Computed values

formula	space group	measured	theory	incompressibility [GPa]
CGaZr3	#221	-	r²SCAN	143
Hf7O16Sr2	#148	-	r2SCAN+rVV10	202
La17O36RuSn6	#1	-	r²SCAN	87
Ag3La2	#63	-	r²SCAN	53
O48SrV16Zn15	#1	-	r2SCAN+U	129
zinc hexafluorosilicate	#148	-	r²SCAN	39
AgAlSc2	#123	-	r2SCAN+rVV10	87
Ni3RuSi4	#146	-	r²SCAN	223
Nb3SbTe3	#176	-	r²SCAN	68
Bi2Sc6Tc	#189	-	r²SCAN	73
CuIn31S32Te16	#8	-	r2SCAN+rVV10	20
zinc-blende mercury telluride	-	bulk modulus 42.3 GPa (zincblende)	r²SCAN	40